MACE-MPA-0 (machine-learned potential) gives InAlN2 (space group P-6m2) a lowest optical-branch frequency at the BZ center (negative for an imaginary mode) of -321.0 cm-1.
SevenNet-l3i5 (machine-learned potential) predicts that Pb₃SnNb₂O₉ (space group P3̄m1, no. 164) has a lowest optical-branch frequency at the BZ center (negative for an imaginary mode) of -151.6 cm-1.
PET-MAD-S 1.6 (machine-learned potential) gives ordered CdSe₀.₅Te₀.₅ (space group P3m1, no. 156) ((112̄0) biaxial strain, ε = -1.5%) a lowest optical-branch frequency at the BZ center (negative for an imaginary mode) of 29.68 cm-1.
PBE+D3(BJ) predicts that hafnium ditelluride (space group P3̄m1, no. 164) has a lowest optical-branch frequency at the BZ center (negative for an imaginary mode) of 103.8 cm-1.